First-principles data

Crystal, Case, Method, Remark, Thermodynamic threshold (T = 0 K) [eV]
the gas-phase ion-pair formation e⁻ + SiH2BrI → SiH2I⁺ + Br⁻ + e⁻, -, ωB97M-V//ωB97X-D3(BJ), not checked against measurements, 8.18
gas-phase dissociative electron attachment e⁻ + SiMeEt → SiEt⁻ + CH3, -, PBE0-D3(BJ)//ωB97X-D3(BJ), not checked against measurements, 2.10
gas-phase dissociative ionization e⁻ + InMe2(SiCl3) → InMe2⁺ + SiCl3 + 2 e⁻, -, ωB97M-V//ωB97X-D3(BJ), not checked against measurements, 8.69
gas-phase electron-impact dissociative ionization VO + e⁻ → O⁺ + V + 2e⁻, -, PBE0-D3(BJ)//ωB97X-D3(BJ), not checked against measurements; a ground state's spin is unsure, 20.42
gas-phase dissociative ionization e⁻ + SiH2(OMe) → SiH2 + OCH3⁺ (rearranged) + 2 e⁻, -, r²SCAN-D4//ωB97X-D3(BJ), not checked against measurements, 11.27
gas-phase dissociative electron attachment e⁻ + EtCOMe → CH3C(O)CH2⁻ + CH3, parent molecule: 2-butanone, B2GP-PLYP-D3(BJ)//ωB97X-D3(BJ), not checked against measurements, 1.80
gas-phase dissociative ionization e⁻ + Mo(iPr)Cl5 → MoCl5 + iPr⁺ + 2 e⁻, -, B2GP-PLYP-D3(BJ)//ωB97X-D3(BJ), not checked against measurements, 8.02
reaction SbH₂Cl(g) + e⁻ → SbH₂(g) + Cl⁻(g), -, ωB97M-V//ωB97X-D3(BJ), not checked against measurements, -0.38